{"formula": "InSbSe3", "case": "sheet, on the lattice of BiSbSe3", "xc": "GGA-PBEsol", "remark": "without LO-TO splitting", "highest zone-center phonon frequency [cm⁻¹]": 199}
{"formula": "LiNiP", "sg": "Pnma", "xc": "DFT-LDA", "density of states within about 0.4 eV of the Fermi level [states/eV per atom]": 0.401}
{"formula": "KTaO3", "sg": "Pm-3m", "xc": "DFT-LDA", "remark": "doubtful", "hole mass (harmonic mean over directions) [m_e]": 1.465}
{"formula": "2H-NbSe2", "sg": "P63/mmc", "xc": "GFN1-xTB (tight binding)", "remark": "doubtful: it relaxed to a cell whose proportions differ from the given one's by over 8%", "density of states within about 0.2 eV of the Fermi level [states/eV per atom]": 1.453}